Simulation summary

| Crystal | Space group | Case | Functional | Remark | Result | lab value |
|---|---|---|---|---|---|---|
| In$_{2}$O$_{3}$ (diindium trioxide) | C2/m, No. 12 | (001)-oriented surface, slab thickness = 19.8 Å | PBEsol | - | surface energy σ 0.88 J/m² | - |
| wurtzite tin monocarbide(10$\bar{1}$0) surface | P6$_{3}$mc, No. 186 | hydrogen-terminated film, 12.3 Å thick | PBEsol | - | calculated E$_{gap}$ 1.64 eV | - |
| Sr$_{2}$CuO$_{3}$ (distrontium copper trioxide) | Immm, No. 71 | (001)-oriented surface, slab thickness = 19.1 Å | PBE | - | average distance from each atom to its closest neighbor 2.158 Å; film thickness (nucleus to nucleus) 16.64 Å; minimum interatomic distance 1.954 Å | - |
| PdAu3 | I4/mmm | neutral Pd vacancy, 32-atom cell | r²SCAN | - | density of states N(E) averaged over approximately E$_{F}$ ± 0.4 eV 0.302 states/eV per atom | - |
| NaAlSi | P4/nmm, No. 129 | - | r²SCAN+D4 | - | density of states N(E) averaged over approximately E$_{F}$ ± 0.4 eV 0.109 states/eV per atom | - |
| Ni2AuAlSb2 | R3m | - | PBEsol | - | ΔE$_{f}$ -0.26 eV atom⁻¹ | - |
| wurtzite cadmium monoxide(11$\bar{2}$0) surface | - | slab thickness = 7.3 Å | r²SCAN+D4 | doubtful: it includes the strain energy of another functional's geometry | surface energy σ 1.06 J/m² | CdO (Fm-3m): mean surface energy = 0.5 J/m² (rough surface enthalpy from heat of dissolution of powder, heat of solution calorimetry) |
| 3C-carborundum | F$\bar{4}$3m, No. 216 | B incorporated on the C sublattice, 1 of 16 replaced | RPBE | doubtful | net μ$_{spin}$ per cell 0.336 μ_B; highest spin magnetic moment among all atomic sites 0.060 μ_B | - |
| Ti$_{4}$AlGeC$_{2}$ | P$\bar{6}$m2, No. 187 | neutral missing Al atom, -1.2% biaxial epitaxial strain on (0001) (ordered-phase indexing), 32-atom simulation cell | PBE | - | density of states N(E) averaged over approximately E$_{F}$ ± 0.4 eV 0.520 states/eV per atom | - |
| VSnSe4 | P2/m | sheet, 2 layers | PBE+D3(BJ) | - | density of states N(E) averaged over approximately E$_{F}$ ± 0.2 eV 0.477 states/eV per atom; spin polarization around the Fermi energy 57.42 % | - |
| BiInSe$_{2}$Te | R3m, No. 160 | nanosheet, 1 monolayer | HSE06@PBE | - | calculated E$_{g}$^dir 1.676 eV | - |
| B2 ScCu | Pm-3m | neutral Sc-on-Cu antisite, 32-atom cell, Cu-rich | MACE-MPA-0 (machine-learned potential) | - | defect formation energy 2.07 eV | - |